Simulation summary

Co1 Ni4 Si10 in I4/mmm, -2% uniaxial strain along [100] by LDA → density of states within about 0.4 eV of the Fermi level 0.239 states/eV per atom